At the r²SCAN-D4//ωB97X-D3(BJ) level, the dissociation of MoOF3 into MoF3 and O in the gas phase (remark: not checked against measurements) shows a 0 K bond dissociation energy of 6.26 eV.
According to r²SCAN-D4//ωB97X-D3(BJ), the dissociation of VOBr3 into VBr3 and O in the gas phase (remark: not checked against measurements; the double hybrid and the other functionals disagree) has a 0 K bond dissociation energy of 6.16 eV.
At the CCSD(T)//ωB97X-D3(BJ) level, the dissociation of GeFI3 into GeFI2 and I in the gas phase (remark: not checked against measurements) shows a 0 K bond dissociation energy of 2.40 eV.
According to B2GP-PLYP-D3(BJ)//ωB97X-D3(BJ), the dissociation of SiF3(O2CH) into SiF2(O2CH) and F in the gas phase (remark: not checked against measurements) has a 0 K bond dissociation energy of 6.81 eV.
At the B2GP-PLYP-D3(BJ)//ωB97X-D3(BJ) level, the gas-phase dissociation Ni(OH)(acac) → Ni(acac) + OH (acac: acetylacetonato) (remark: not checked against measurements) shows a 0 K bond dissociation energy of 3.07 eV.
According to B2GP-PLYP-D3(BJ)//ωB97X-D3(BJ), the gas-phase dissociation ZrCl2(OiPr) → ZrCl(OiPr) + Cl (remark: not checked against measurements; a ground state's spin is unsure) has a 0 K bond dissociation energy of 5.43 eV.
At the PBE0-D3(BJ)//ωB97X-D3(BJ) level, the dissociation of CH2FCHF into CH2FCF and H in the gas phase (parent molecule: 1,2-difluoroethyl radical) (remark: not checked against measurements) shows a 0 K bond dissociation energy of 3.98 eV.
At the CCSD(T)//ωB97X-D3(BJ) level, the gas-phase dissociation GaHMeCl → GaMeCl + H (remark: not checked against measurements) shows a 0 K bond dissociation energy of 3.36 eV.
According to B2GP-PLYP-D3(BJ)//ωB97X-D3(BJ), the gas-phase dissociation ScMe → Sc + CH3 (remark: not checked against measurements) has a 0 K bond dissociation energy of 2.18 eV.
At the PBE0-D3(BJ)//ωB97X-D3(BJ) level, the gas-phase dissociation AlEt2 → AlEt + C2H5 (remark: not checked against measurements) shows a 0 K bond dissociation energy of 1.74 eV.
At the ωB97M-V//ωB97X-D3(BJ) level, the gas-phase dissociation Al(vinyl) → Al + C2H3 (remark: not checked against measurements) shows a 0 K bond dissociation energy of 3.49 eV.
According to PBE0-D3(BJ)//ωB97X-D3(BJ), the gas-phase dissociation BCl(OiPr) → BCl + OiPr (remark: not checked against measurements) has a 0 K bond dissociation energy of 4.38 eV.